Calculated properties

GeSnS2Se2, sheet, -2.4% biaxial strain in its plane | PBE+D3(BJ) (remark: doubtful: the gap is so narrow that the bands may be crossed or inverted) | calculated band gap: 0.14 eV
monoclinic ZrCu (Cm, monoclinic) | PBEsol | density of states within about 0.2 eV of the Fermi level: 1.001 states/eV per atom | energy relative to the CsCl type structure: -31.57 meV/atom
orthorhombic LiCs$_{2}$SbBr$_{6}$ (Amm2, orthorhombic), +1.5% [001]/[100] shear strain | HSE06 | calculated band gap: 0.94 eV
tetragonal ordered CsGe$_{0.5}$Sn$_{0.5}$I$_{3}$ (P4/m, tetragonal) | PBEsol | density: 4.733 g/cm³ | mean distance to the nearest neighbour: 3.160 Å | lattice constant a: 8.370 Å | lattice constant c: 6.102 Å | mean distance from the Ge site to its 6 nearest neighbours: 2.969 Å